DFT results

Within r2SCAN+rVV10, CO$_2$ on TiN(111) covered by a full layer of O at the positions the next N atoms would take (adsorbed without dissociation, 1.08/nm²) (remark: an idealized termination) is found to have a closest-contact distance between adsorbate O and surface Ti atoms not bonded to each other of 3.65 Å and a largest change in C-O bond length on adsorption of 0.001 Å.